DFT results

According to HSE06 on r²SCAN geometries, Al-doped InGaZnO<sub>4</sub> (R3m, 11.1% of Zn sites substituted, 1.4×10²¹ cm⁻³) (host crystal with unmixed Ga and Zn layers at its undoped r2SCAN lattice constants, regularly spaced neutral dopants, without spin-orbit effects) (remark: not checked against measurements) has a shift of the valence band maximum on doping, referenced to the host atomic cores of -0.127 eV, an unfolded weight at the valence band edge E<sub>v</sub> of 72 %, an Al character of the VBM of 0.1 %, a doping-induced conduction band edge shift (aligned at the host cores) of -0.182 eV, a band-unfolding weight of the CBM state of 100 % and a projection of the CBM state onto Al of 0.7 %. According to r2SCAN meta-GGA, germanium (space group Fd-3m) substitutionally doped with tin to 8.1×10²⁰ atoms/cm³ (1.85 atomic percent) (periodically repeated neutral dopants, lattice constants fixed at the undoped r2SCAN values, no SOC, L-point conduction band edge) (remark: not checked against measurements) has a shift of the valence band maximum on doping, referenced to the host atomic cores of 0.031 eV, an unfolded weight at the valence band edge E<sub>v</sub> of 99 %, a Sn character of the VBM of 3.2 %, a doping-induced conduction band edge shift (aligned at the host cores) of 0.023 eV, a band-unfolding weight of the CBM state of 98 % and a projection of the CBM state onto Sn of 1.1 %. At the HSE06 on r²SCAN geometries level, In2O3 (Ia-3) with H on 4.17% of the O sites (1.9×10²¹ cm⁻³) (periodic array of neutral dopants, at the undoped r2SCAN lattice, no spin-orbit coupling) (remark: not checked against measurements) shows a shift of the valence band maximum on doping, referenced to the host atomic cores of -0.046 eV, an unfolded weight at the valence band edge E<sub>v</sub> of 94 %, a H character of the VBM of 1.0 %, a doping-induced conduction band edge shift (aligned at the host cores) of 0.274 eV, a band-unfolding weight of the CBM state of 87 % and a projection of the CBM state onto H of 5.1 %. According to r2SCAN meta-GGA, 3C-SiC:Te (F-43m, [Te] = 1.8×10²¹ cm⁻³, 3.7% of Si sites) (periodic dopant array, charge state q = 0, cell fixed to the undoped r2SCAN lattice, local symmetry -43m, no SOC) (remark: not checked against measurements; another form is close in energy, and other methods may prefer it) has a shift of the valence band maximum on doping, referenced to the host atomic cores of -0.118 eV, an unfolded weight at the valence band edge E<sub>v</sub> of 97 %, a Te character of the VBM of 0.7 %, a doping-induced conduction band edge shift (aligned at the host cores) of -0.253 eV, a band-unfolding weight of the CBM state of 97 % and a projection of the CBM state onto Te of 14 %. According to LAK on r²SCAN geometries, Ge (Fd-3m) with As on 3.12% of the Ge sites (1.4×10²¹ cm⁻³) (periodic array of neutral dopants, at the undoped r2SCAN lattice, no spin-orbit coupling, conduction band edge taken at L) (remark: not checked against measurements) has a shift of the valence band maximum on doping, referenced to the host atomic cores of -0.114 eV, an unfolded weight at the valence band edge E<sub>v</sub> of 98 %, an As character of the VBM of 2.5 %, a doping-induced conduction band edge shift (aligned at the host cores) of -0.150 eV, a band-unfolding weight of the CBM state of 97 % and a projection of the CBM state onto As of 3.8 %. According to TASK on r²SCAN geometries, β-phase Ga<sub>2</sub>O<sub>3</sub> (C2/m) at a doping level of 3.2×10²¹ cm⁻³ (Sb substituting for 8.33% of the Ga atoms) (r2SCAN cell dimensions of the dopant-free crystal, periodic neutral dopants on 6-coordinate sites with O ligands, local point group m, spin-orbit effects excluded) (remark: not checked against measurements) has a shift of the valence band maximum on doping, referenced to the host atomic cores of -0.040 eV, an unfolded weight at the valence band edge E<sub>v</sub> of 84 % and a Sb character of the VBM of 0.4 %. According to HSE06 on r²SCAN geometries, silicon (space group Fd-3m) substitutionally doped with arsenic to 7.7×10²⁰ atoms/cm³ (1.56 atomic percent) (periodic charge-neutral doping, pristine r2SCAN lattice constants, SOC not included) (remark: not checked against measurements) has a shift of the valence band maximum on doping, referenced to the host atomic cores of -0.048 eV, an unfolded weight at the valence band edge E<sub>v</sub> of 99 %, an As character of the VBM of 1.6 %, a doping-induced conduction band edge shift (aligned at the host cores) of -0.076 eV, a band-unfolding weight of the CBM state of 94 % and a projection of the CBM state onto As of 4.3 %. At the LAK on r²SCAN geometries level, heavily doped SiGe (F-43m) with 3.12% substitution of Ge by Sb ([Sb] = 7.3×10²⁰ cm⁻³) (ordered-alloy model without spin-orbit coupling, periodic arrangement of neutral dopant atoms, undoped bulk r2SCAN cell dimensions) (remark: not checked against measurements) shows a shift of the valence band maximum on doping, referenced to the host atomic cores of -0.046 eV, an unfolded weight at the valence band edge E<sub>v</sub> of 100 %, a Sb character of the VBM of 2.4 %, a doping-induced conduction band edge shift (aligned at the host cores) of -0.060 eV, a band-unfolding weight of the CBM state of 99 % and a projection of the CBM state onto Sb of 4.8 %. At the HSE06 on r²SCAN geometries level, crystalline silicon (Fd-3m) doped to 1.5×10²¹ cm⁻³ with substitutional antimony (3.12 atomic percent) (periodic charge-neutral doping, pristine r2SCAN lattice constants, SOC not included) (remark: not checked against measurements) shows a shift of the valence band maximum on doping, referenced to the host atomic cores of -0.076 eV, an unfolded weight at the valence band edge E<sub>v</sub> of 99 %, a Sb character of the VBM of 6.6 %, a doping-induced conduction band edge shift (aligned at the host cores) of -0.151 eV, a band-unfolding weight of the CBM state of 96 % and a projection of the CBM state onto Sb of 9.2 %. According to LAK on r²SCAN geometries, ZnO:Ti (P63mc, [Ti] = 2.6×10²¹ cm⁻³, 6.25% of Zn sites) (periodic charge-neutral doping, pristine r2SCAN lattice constants, SOC not included) (remark: not checked against measurements; dopant states pin the Fermi level, so the carrier count is an estimate) has a shift of the valence band maximum on doping, referenced to the host atomic cores of -0.022 eV, an unfolded weight at the valence band edge E<sub>v</sub> of 73 %, a Ti character of the VBM of 0.2 %, a spin splitting at the top of the valence band (E<sub>minority</sub> − E<sub>majority</sub>) of 0.001 eV, a doping-induced conduction band edge shift (aligned at the host cores) of 0.025 eV and a band-unfolding weight of the CBM state of 96 %. According to HSE06 on r²SCAN geometries, crystalline germanium (Fd-3m) doped to 1.4×10²¹ cm⁻³ with substitutional antimony (3.12 atomic percent) (periodically repeated neutral dopants, lattice constants fixed at the undoped r2SCAN values, no SOC, L-point conduction band edge) (remark: not checked against measurements) has a shift of the valence band maximum on doping, referenced to the host atomic cores of -0.077 eV, an unfolded weight at the valence band edge E<sub>v</sub> of 99 %, a Sb character of the VBM of 4.6 %, a doping-induced conduction band edge shift (aligned at the host cores) of -0.080 eV, a band-unfolding weight of the CBM state of 99 % and a projection of the CBM state onto Sb of 4.3 %. At the r2SCAN meta-GGA level, 4H-SiC (P63mc) with Te on 2.08% of the C sites (1.0×10²¹ cm⁻³) (periodic array of neutral dopants, site beside 4 Si (hexagonal), at the undoped r2SCAN lattice, site symmetry m, no spin-orbit coupling) (remark: not checked against measurements; another form is close in energy, and other methods may prefer it) shows a shift of the valence band maximum on doping, referenced to the host atomic cores of 0.103 eV, an unfolded weight at the valence band edge E<sub>v</sub> of 80 % and a Te character of the VBM of 11 %. At the r2SCAN meta-GGA level, heavily doped SiGe (F-43m) with 3.7% substitution of Si by C ([C] = 8.7×10²⁰ cm⁻³) (ordered-alloy model without spin-orbit coupling, periodic arrangement of neutral dopant atoms, undoped bulk r2SCAN cell dimensions) (remark: not checked against measurements) shows a shift of the valence band maximum on doping, referenced to the host atomic cores of -0.005 eV, an unfolded weight at the valence band edge E<sub>v</sub> of 97 %, a C character of the VBM of 1.4 %, a doping-induced conduction band edge shift (aligned at the host cores) of -0.026 eV, a band-unfolding weight of the CBM state of 57 % and a projection of the CBM state onto C of 10 %. According to TASK on r²SCAN geometries, heavily doped SiGe (F-43m) with 3.12% substitution of Ge by P ([P] = 7.3×10²⁰ cm⁻³) (ordered-alloy model without spin-orbit coupling, periodic arrangement of neutral dopant atoms, undoped bulk r2SCAN cell dimensions) (remark: not checked against measurements) has a shift of the valence band maximum on doping, referenced to the host atomic cores of -0.065 eV, an unfolded weight at the valence band edge E<sub>v</sub> of 98 %, a P character of the VBM of 1.2 %, a doping-induced conduction band edge shift (aligned at the host cores) of -0.093 eV, a band-unfolding weight of the CBM state of 96 % and a projection of the CBM state onto P of 4.2 %. At the LAK on r²SCAN geometries level, germanium (space group Fd-3m) substitutionally doped with antimony to 2.0×10²⁰ atoms/cm³ (0.463 atomic percent) (periodically repeated neutral dopants, lattice constants fixed at the undoped r2SCAN values, no SOC, L-point conduction band edge) (remark: not checked against measurements) shows a shift of the valence band maximum on doping, referenced to the host atomic cores of -0.016 eV, an unfolded weight at the valence band edge E<sub>v</sub> of 100 %, a Sb character of the VBM of 0.6 %, a doping-induced conduction band edge shift (aligned at the host cores) of -0.023 eV, a band-unfolding weight of the CBM state of 100 % and a projection of the CBM state onto Sb of 1.1 %. According to LAK on r²SCAN geometries, ZnO:Cd (P63mc, [Cd] = 2.6×10²¹ cm⁻³, 6.25% of Zn sites) (periodic charge-neutral doping, pristine r2SCAN lattice constants, SOC not included) (remark: not checked against measurements) has a shift of the valence band maximum on doping, referenced to the host atomic cores of 0.054 eV, an unfolded weight at the valence band edge E<sub>v</sub> of 94 %, a Cd character of the VBM of 2.2 %, a doping-induced conduction band edge shift (aligned at the host cores) of -0.064 eV, a band-unfolding weight of the CBM state of 99 % and a projection of the CBM state onto Cd of 7.1 %. According to HSE06 on r²SCAN geometries, heavily doped SiGe (F-43m) with 3.12% substitution of Si by Sb ([Sb] = 7.3×10²⁰ cm⁻³) (ordered-alloy model without spin-orbit coupling, periodic arrangement of neutral dopant atoms, undoped bulk r2SCAN cell dimensions) (remark: not checked against measurements) has a shift of the valence band maximum on doping, referenced to the host atomic cores of -0.035 eV, an unfolded weight at the valence band edge E<sub>v</sub> of 99 %, a Sb character of the VBM of 2.9 %, a doping-induced conduction band edge shift (aligned at the host cores) of -0.068 eV, a band-unfolding weight of the CBM state of 98 % and a projection of the CBM state onto Sb of 4.7 %. According to LAK on r²SCAN geometries, β-Ga2O3 (C2/m) with Y on 4.17% of the Ga sites (1.6×10²¹ cm⁻³) (periodic array of neutral dopants, site beside 6 O, at the undoped r2SCAN lattice, site symmetry m, no spin-orbit coupling) (remark: not checked against measurements) has a shift of the valence band maximum on doping, referenced to the host atomic cores of -0.020 eV, an unfolded weight at the valence band edge E<sub>v</sub> of 94 %, an Y character of the VBM of 0.4 %, a doping-induced conduction band edge shift (aligned at the host cores) of 0.151 eV, a band-unfolding weight of the CBM state of 93 % and a projection of the CBM state onto Y of 0.9 %. At the TASK on r²SCAN geometries level, Ga-doped 3C-SiC (F-43m, 4.5×10²⁰ cm⁻³, 0.926% of C sites substituted) (periodic charge-neutral doping, pristine r2SCAN lattice constants, SOC not included) (remark: not checked against measurements) shows a shift of the valence band maximum on doping, referenced to the host atomic cores of -0.074 eV, an unfolded weight at the valence band edge E<sub>v</sub> of 85 %, a Ga character of the VBM of 0.8 %, a spin splitting at the top of the valence band (E<sub>minority</sub> − E<sub>majority</sub>) of 0.010 eV, a doping-induced conduction band edge shift (aligned at the host cores) of 0.009 eV and a band-unfolding weight of the CBM state of 99 %. At the LAK on r²SCAN geometries level, ZnO (P63mc) with H on 6.25% of the O sites (2.6×10²¹ cm⁻³) (periodic array of neutral dopants, at the undoped r2SCAN lattice, site symmetry 3m, no spin-orbit coupling) (remark: not checked against measurements; another form is close in energy, and other methods may prefer it) shows a shift of the valence band maximum on doping, referenced to the host atomic cores of -0.047 eV, an unfolded weight at the valence band edge E<sub>v</sub> of 77 %, a H character of the VBM of 0.0 %, a doping-induced conduction band edge shift (aligned at the host cores) of 0.368 eV, a band-unfolding weight of the CBM state of 91 % and a projection of the CBM state onto H of 4.3 %. At the HSE06 on r²SCAN geometries level, Ge (Fd-3m) with Sn on 0.781% of the Ge sites (3.4×10²⁰ cm⁻³) (periodic array of neutral dopants, at the undoped r2SCAN lattice, no spin-orbit coupling, conduction band edge taken at L) (remark: not checked against measurements) shows a shift of the valence band maximum on doping, referenced to the host atomic cores of 0.010 eV, an unfolded weight at the valence band edge E<sub>v</sub> of 99 %, a Sn character of the VBM of 1.3 %, a doping-induced conduction band edge shift (aligned at the host cores) of 0.008 eV, a band-unfolding weight of the CBM state of 99 % and a projection of the CBM state onto Sn of 0.5 %. At the HSE06 on r²SCAN geometries level, β-phase Ga<sub>2</sub>O<sub>3</sub> (C2/m) at a doping level of 1.6×10²¹ cm⁻³ (Al substituting for 4.17% of the Ga atoms) (r2SCAN cell dimensions of the dopant-free crystal, periodic neutral dopants on 6-coordinate sites with O ligands, local point group m, spin-orbit effects excluded) (remark: not checked against measurements; another form is close in energy, and other methods may prefer it) shows a shift of the valence band maximum on doping, referenced to the host atomic cores of 0.021 eV, an unfolded weight at the valence band edge E<sub>v</sub> of 99 %, an Al character of the VBM of 0.0 %, a doping-induced conduction band edge shift (aligned at the host cores) of 0.044 eV, a band-unfolding weight of the CBM state of 100 % and a projection of the CBM state onto Al of 1.0 %. According to TASK on r²SCAN geometries, heavily Al-doped Si<sub>3</sub>Ge (P-4m2) with 2.08% substitution on the Ge sublattice (2.5×10²⁰ cm⁻³) (ordered-alloy model without spin-orbit coupling, periodic arrangement of neutral dopant atoms, undoped bulk r2SCAN cell dimensions) (remark: not checked against measurements) has a shift of the valence band maximum on doping, referenced to the host atomic cores of 0.059 eV, an unfolded weight at the valence band edge E<sub>v</sub> of 93 %, an Al character of the VBM of 1.5 %, a doping-induced conduction band edge shift (aligned at the host cores) of 0.029 eV, a band-unfolding weight of the CBM state of 99 % and a projection of the CBM state onto Al of 0.4 %. At the HSE06 on r²SCAN geometries level, InGaZnO4 (R3m) with Hf on 25% of the In sites (3.1×10²¹ cm⁻³) (crystal with Ga and Zn in separate layers, periodic array of neutral dopants, at the undoped r2SCAN lattice, no spin-orbit coupling) (remark: not checked against measurements) shows a shift of the valence band maximum on doping, referenced to the host atomic cores of 0.020 eV, an unfolded weight at the valence band edge E<sub>v</sub> of 98 %, a Hf character of the VBM of 0.1 %, a doping-induced conduction band edge shift (aligned at the host cores) of -0.147 eV, a band-unfolding weight of the CBM state of 97 % and a projection of the CBM state onto Hf of 2.8 %.